Compound, Space group, System, Method, Remark, Surface energy σ [J m⁻²]
AlAsGaSb (010), Pmm2, 14.6 Å thick, WC, doubtful: it includes the strain energy of another functional's geometry, 0.67